{"compound": "4H-SiC", "system": "Mg_Si–V_Si complex, kk configuration on Si sites, total magnetic moment 1 μ_B for q = -1 and 2 μ_B for q = -2, metastable configuration for q = -2", "method": "DD-r2SCAN", "remark": "the same atoms are lower as another defect; may be a broken-symmetry spin state; the spin is unsure; the pair isn't bound at some charges; one vibration describes it poorly; such barriers missed their lab check, and real ones can be far lower", "Marcus electron-capture barrier, q = -1 [eV]": 0.70, "Marcus activation energy for hole capture by the defect in charge state -2 [eV]": 0.40}